Q: What does r2SCAN+rVV10 give for Nb3SbSe6 in P6_322?
A: The net spin moment is 0.00 μB/atom.